Ca3GeSe2S2 (Pmn2_1, no. 31) / r2SCAN+rVV10 / bulk modulus K: 56 GPa
Ni7Ti9O24 (P1) / r2SCAN+U / bulk modulus K: 199 GPa
Ba5Ru8O28 (C2/m, no. 12) / DFT (r2SCAN) / bulk modulus K: 88 GPa
LiRh6In5 (C2/m) / DFT (PBEsol) / bulk modulus K: 163 GPa